Formula  Space group  Case  Theory  Remark  Result
ZnGaInO$_{4}$  P2/m, #10  Li$_{\mathrm{Zn}}$–F$_{\mathrm{i}}$, cation-ordered structure, total magnetic moment 2 μB for q = 0 and 1 μB for q = -1  DFT-HSE06  the same atoms are lower as another defect; from an extrapolated curve; such values missed their lab check  relaxation energy in charge state 0, from the equilibrium geometry of charge state -1 1.16 eV; S (q = 0, from the q = -1 geometry) 40
wurtzite AlN  -  P$_{\mathrm{Al}}$, net magnetization 1 μB (q = -3), 0 μB (q = -4)  HISS  one charge is never the lowest (negative U); an unsure charge correction; such values missed their lab check  relaxation energy in charge state -3, from the equilibrium geometry of charge state -4 0.91 eV; S (q = -3, from the q = -4 geometry) 15; effective phonon frequency ħΩ for charge state -3 in the -3/-4 configuration coordinate diagram 53 meV; relaxation energy in charge state -4, from the equilibrium geometry of charge state -3 0.97 eV; S (q = -4, from the q = -3 geometry) 16; effective phonon frequency ħΩ for charge state -4 in the -3/-4 configuration coordinate diagram 55 meV
wurtzite ZnO  P63mc  N on O's site next to interstitial H, net spin 1 μB at charge +3 and 0 μB at charge +2  DFT-HSE06  one charge is never the lowest (negative U); the pair isn't bound at some charges; such values missed their lab check  relaxation energy in charge state +3, from the equilibrium geometry of charge state +2 1.10 eV; S (q = +3, from the q = +2 geometry) 32; effective phonon frequency ħΩ for charge state +3 in the +3/+2 configuration coordinate diagram 30 meV; relaxation energy in charge state +2, from the equilibrium geometry of charge state +3 1.34 eV; S (q = +2, from the q = +3 geometry) 39; effective phonon frequency ħΩ for charge state +2 in the +3/+2 configuration coordinate diagram 32 meV
rutile SnO$_{2}$  P4$_{2}$/mnm, #136  S$_{\mathrm{O}}$, total magnetic moment 0 μB for q = +2 and 1 μB for q = +1, metastable configuration at q = +2  HISS  one charge is never the lowest (negative U); a lower electronic state was found; from an extrapolated curve; such values missed their lab check  relaxation energy in charge state +1, from the equilibrium geometry of charge state +2 3.28 eV
m-HfO$_{2}$  -  H$_{\mathrm{i}}$–O$_{\mathrm{i}}$, net magnetization 1 μB (q = 0), 0 μB (q = -1)  DD-r2SCAN  one charge is never the lowest (negative U); such values missed their lab check  relaxation energy in charge state 0, from the equilibrium geometry of charge state -1 1.53 eV; S (q = 0, from the q = -1 geometry) 45; effective phonon frequency ħΩ for charge state 0 in the 0/-1 configuration coordinate diagram 30 meV; relaxation energy in charge state -1, from the equilibrium geometry of charge state 0 1.79 eV; S (q = -1, from the q = 0 geometry) 52; effective phonon frequency ħΩ for charge state -1 in the 0/-1 configuration coordinate diagram 31 meV
monoclinic Ga$_{2}$O$_{3}$  -  Se$_{\mathrm{O}}$, 3-fold Ga-coordinated O site, mean distance 1.91 Å, total magnetic moment 1 μB for q = +1 and 0 μB for q = 0  DD-r2SCAN  one charge is never the lowest (negative U); such values missed their lab check  relaxation energy in charge state +1, from the equilibrium geometry of charge state 0 1.01 eV; S (q = +1, from the q = 0 geometry) 33; effective phonon frequency ħΩ for charge state +1 in the +1/0 configuration coordinate diagram 24 meV; relaxation energy in charge state 0, from the equilibrium geometry of charge state +1 1.10 eV; S (q = 0, from the q = +1 geometry) 35; effective phonon frequency ħΩ for charge state 0 in the +1/0 configuration coordinate diagram 26 meV
ordered Hf$_{0.5}$Zr$_{0.5}$O$_{2}$  Pc, #7  Si$_{\mathrm{Hf}}$, net magnetization 1 μB (q = +1), 0 μB (q = 0)  HISS  it has rearranged away from the named sites; such values missed their lab check  relaxation energy in charge state +1, from the equilibrium geometry of charge state 0 1.58 eV; S (q = +1, from the q = 0 geometry) 46; effective phonon frequency ħΩ for charge state +1 in the +1/0 configuration coordinate diagram 30 meV; relaxation energy in charge state 0, from the equilibrium geometry of charge state +1 1.67 eV; S (q = 0, from the q = +1 geometry) 50; effective phonon frequency ħΩ for charge state 0 in the +1/0 configuration coordinate diagram 30 meV
monoclinic ZrO$_{2}$  P2$_{1}$/c, #14  As$_{\mathrm{O}}$, O site in a shell of 3 Zr, mean radius 2.09 Å, charge states +3 and +2 with net moments of 0 μB and 1 μB respectively, the +3 state being metastable  DD-r2SCAN  it has rearranged away from the named sites; one charge is never the lowest (negative U); such values missed their lab check  relaxation energy in charge state +3, from the equilibrium geometry of charge state +2 1.69 eV; S (q = +3, from the q = +2 geometry) 34; effective phonon frequency ħΩ for charge state +3 in the +3/+2 configuration coordinate diagram 47 meV; relaxation energy in charge state +2, from the equilibrium geometry of charge state +3 1.47 eV; S (q = +2, from the q = +3 geometry) 53; effective phonon frequency ħΩ for charge state +2 in the +3/+2 configuration coordinate diagram 24 meV
α-Al2O3  R-3c  F on O's site next to a vacancy of O, net spin 1 μB at charge 0 and 0 μB at charge -1  DD-r2SCAN  such values missed their lab check  relaxation energy in charge state 0, from the equilibrium geometry of charge state -1 1.41 eV; S (q = 0, from the q = -1 geometry) 21; effective phonon frequency ħΩ for charge state 0 in the 0/-1 configuration coordinate diagram 58 meV; relaxation energy in charge state -1, from the equilibrium geometry of charge state 0 1.40 eV; S (q = -1, from the q = 0 geometry) 21; effective phonon frequency ħΩ for charge state -1 in the 0/-1 configuration coordinate diagram 59 meV
cubic ZnTe  -  Fe$_{\mathrm{Zn}}$, net magnetization 4 μB (q = 0), 3 μB (q = -1)  DFT-r2SCAN  such values missed their lab check  relaxation energy in charge state 0, from the equilibrium geometry of charge state -1 0.13 eV; S (q = 0, from the q = -1 geometry) 7.5; effective phonon frequency ħΩ for charge state 0 in the 0/-1 configuration coordinate diagram 15 meV; relaxation energy in charge state -1, from the equilibrium geometry of charge state 0 0.13 eV; S (q = -1, from the q = 0 geometry) 7.2; effective phonon frequency ħΩ for charge state -1 in the 0/-1 configuration coordinate diagram 15 meV
stibnite Sb$_{2}$S$_{3}$  -  Y$_{\mathrm{Sb}}$, Wyckoff 4c, CN = 5 (S), d$_{avg}$ = 2.70 Å  r2SCAN+rVV10 with HSE06 band edges  unreliable, as a larger cell changes the relaxation energy greatly  relaxation energy for hole capture in charge state -2 0.46 eV; average phonon energy ⟨ħω⟩ for hole trapping at a defect of charge -2 15 meV
zinc-blende Si$_{0.5}$Ge$_{0.5}$  F$\bar{4}$3m, #216  H$_{\mathrm{i}}$–O$_{\mathrm{i}}$, ordered compound, not a random alloy, M$_{tot}$(q = +1) = 0 μB, M$_{tot}$(q = 0) = 1 μB, q = 0 in a local, not global, energy minimum  DFT-HSE06  one charge is never the lowest (negative U); one charge would lose its carrier to a band; depends on the cell's size; such values missed their lab check  relaxation energy in charge state +1, from the equilibrium geometry of charge state 0 0.03 eV; S (q = +1, from the q = 0 geometry) 1.4; effective phonon frequency ħΩ for charge state +1 in the +1/0 configuration coordinate diagram 18 meV; relaxation energy in charge state 0, from the equilibrium geometry of charge state +1 0.01 eV; S (q = 0, from the q = +1 geometry) 1.2; effective phonon frequency ħΩ for charge state 0 in the +1/0 configuration coordinate diagram 13 meV